formula, space group, theory, average volume per atom [Å³ per atom]
Y2CuTe3Cl, "P3m1, trigonal", r²SCAN, 30